Simulation summary

crystal & symmetry & system & method & remark & top zone-centre optical mode [cm-1] \\
\hline
KLa2NbO6 & C2/m & +2% biaxial strain in the (001) plane & r2SCAN & without LO-TO splitting & 789 \\